{"compound": "interface of InAsP (P fraction 0.0625) with InAsP (P fraction 0.625) grown on GaAs₀.₂₅Sb₀.₇₅(001)", "method": "HSE06 + spin-orbit coupling", "E_c(InAs₀.₃₇₅P₀.₆₂₅) - E_c(InAs₀.₉₃₇₅P₀.₀₆₂₅) [eV]": 0.260, "E_v(InAs₀.₉₃₇₅P₀.₀₆₂₅) - E_v(InAs₀.₃₇₅P₀.₆₂₅) [eV]": 0.256, "computed band gap E_g of InAs₀.₉₃₇₅P₀.₀₆₂₅ [eV]": 0.373, "computed band gap E_g of InAs₀.₃₇₅P₀.₆₂₅ [eV]": 0.890}
{"compound": "CaTiO₃ (100) covered by RuAl (110)", "method": "r2SCAN+rVV10 with HSE06 band edges", "remark": "this method failed a lab check: a barrier's change between two metals on one substrate", "E_c − E_F at the interface [eV]": 0.328, "E_F − E_v at the interface [eV]": 3.60}
{"compound": "Cu (111) deposited on Cu₂SnS₃ (010)", "method": "r2SCAN+rVV10", "remark": "this method failed a lab check: work of separation", "ideal work of separation (W_sep) [J/m^2]": 1.72}
{"compound": "F-43m GaAs(110) on P213 ZrOS(110)", "method": "r2SCAN+rVV10 with HSE06 band edges", "E_v(GaAs) - E_v(ZrOS) [eV]": 2.02, "E_c(GaAs) - E_c(ZrOS) [eV]": -0.152}